Compound  Space group  Method  Result
hexagonal N₂TaZr  P6₃/mmc  DFT-r2SCAN  K0 306 GPa
rhombohedral C₂O₆RbSc  R3̄  DFT-r2SCAN  E_form -2.27 eV per atom
Ba2CBi  Pbam  r²SCAN+rVV10  theoretical energy gap 0.26 eV
hexagonal Al₉BaRu₂  P6/mmm  DFT-r2SCAN  E_form -0.47 eV per atom